Compound & Space group & Case & Theory & Result & lab value \\
\hline
WVO4 & Cmmm & spins ferromagnetic & GGA-PBE & lattice constant a 6.644 Å; lattice constant b 6.853 Å; lattice constant c 2.862 Å; density 7.615 g/cm³; mean distance to the nearest neighbour 1.966 Å & - \\
LiNbSe3 & R-3c & at 1 GPa & r²SCAN & lattice constant a 6.744 Å; lattice constant c 16.96 Å; density 5.022 g/cm³; mean distance to the nearest neighbour 2.515 Å; shortest distance from Li to its first shell of neighbours 2.505 Å; longest distance from Li to its first shell of neighbours 2.505 Å & - \\
trigonal Li$_{13}$Sn$_{5}$ & P$\bar{3}$m1 & -1.6% uniaxial strain along [1-100] & r²SCAN & lattice constant a 4.636 Å; lattice constant c 17.03 Å; density 3.545 g/cm³; mean distance to the nearest neighbour 2.793 Å; shortest distance from Li to its first shell of neighbours 2.762 Å; longest distance from Li to its first shell of neighbours 3.402 Å & unstrained Li13Sn5 (P-3m1): density 3.46 g/cm³; unstrained Li13Sn5 (trigonal, P-3m1): a = 4.7, c = 17.12 Å \\
hexagonal AlBN$_{2}$ & P$\bar{6}$2m & - & rev-vdW-DF2 & lattice constant a 4.895 Å; lattice constant c 6.431 Å; density 2.457 g/cm³; mean distance to the nearest neighbour 1.557 Å & - \\
tetragonal Ag$_{2}$InSn & P4/mmm & +2% biaxial strain in the (001) plane & GGA-PBEsol & lattice constant a 4.470 Å; lattice constant c 4.139 Å; density 9.021 g/cm³; mean distance to the nearest neighbour 3.046 Å; shortest distance from Ag to its first shell of neighbours 3.046 Å; longest distance from Ag to its first shell of neighbours 3.161 Å & - \\
trigonal Nb$_{2}$Se$_{3}$Te & P3m1 & at 4 GPa & rev-vdW-DF2 & lattice constant a 3.440 Å; lattice constant c 12.61 Å; density 7.072 g/cm³; mean distance to the nearest neighbour 2.619 Å; mean distance from the Nb site to its 6 nearest neighbours 2.637 Å & - \\
HfZrO4 & Cmmm & +1.6% uniaxial strain along [001] & GGA-PBEsol & lattice constant a 6.791 Å; lattice constant b 6.806 Å; lattice constant c 3.272 Å; density 7.329 g/cm³; mean distance to the nearest neighbour 2.082 Å; shortest distance from O to its first shell of neighbours 2.069 Å & - \\
β-silver orthovanadate & - & at 4 GPa & GGA-PBE & lattice constant a 4.958 Å; lattice constant c 9.749 Å; density 6.077 g/cm³; mean distance to the nearest neighbour 1.947 Å; mean distance from the Ag site to its 4 nearest neighbours 2.299 Å & - \\
rhombohedral InGa$_{4}$AsSb$_{4}$ & R3m & +1% biaxial strain in the (11-20) plane & GGA-PBE & lattice constant a 4.418 Å; lattice constant c 54.45 Å; density 5.213 g/cm³; mean distance to the nearest neighbour 2.665 Å; shortest distance from Ga to its first shell of neighbours 2.514 Å; longest distance from Ga to its first shell of neighbours 2.714 Å & - \\
Zr2As3PS12 & Pm & - & GGA-PBE & lattice constant a 7.146 Å; lattice constant b 9.627 Å; lattice constant c 7.375 Å; density 2.694 g/cm³; mean distance to the nearest neighbour 2.186 Å; β of the conventional cell 91.57 ° & - \\
ZnO (zinc monoxide) & - & - & PBE+D3(BJ) & lattice constant a 3.255 Å; lattice constant c 5.256 Å; density 5.602 g/cm³; mean distance to the nearest neighbour 1.984 Å; shortest distance from Zn to another atom 1.984 Å & a = 3.249, c = 5.204 Å (wurtzite), density 5.61 g/cm³ (zincite) \\
orthorhombic TiTaNbRu$_{3}$ & Pmm2 & -2.25% biaxial strain in the (001) plane & GGA-PBEsol & lattice constant a 2.980 Å; lattice constant b 5.958 Å; lattice constant c 9.971 Å; density 11.72 g/cm³; mean distance to the nearest neighbour 2.639 Å; shortest distance from Ta to its first shell of neighbours 2.622 Å & - \\
tetragonal Ba$_{2}$ZrHfO$_{6}$ & P4/mmm & - & GGA-PBE & lattice constant a 4.218 Å; lattice constant c 8.439 Å; density 7.082 g/cm³; mean distance to the nearest neighbour 2.278 Å & - \\
monoclinic ScInN$_{2}$ & C2/m & - & GGA-PBEsol & lattice constant a 14.11 Å; lattice constant b 3.248 Å; lattice constant c 6.407 Å; density 6.558 g/cm³; mean distance to the nearest neighbour 2.247 Å; β of the conventional cell 103.6 ° & - \\
hexagonal In$_{2}$SbI & P6$_{3}$mc & +1% biaxial strain in the (0001) plane & PBE+D3(BJ) & lattice constant a 4.639 Å; lattice constant c 17.44 Å; density 4.888 g/cm³; mean distance to the nearest neighbour 2.941 Å; shortest distance from I to its first shell of neighbours 3.152 Å; longest distance from I to its first shell of neighbours 3.152 Å & - \\
rhombohedral InAl$_{2}$GaO$_{6}$ & R3 & +3% biaxial strain in the (0001) plane & GGA-PBE & lattice constant a 5.221 Å; lattice constant c 13.25 Å; density 5.327 g/cm³; mean distance to the nearest neighbour 1.960 Å; shortest distance from O to its first shell of neighbours 1.922 Å; longest distance from O to its first shell of neighbours 2.129 Å & - \\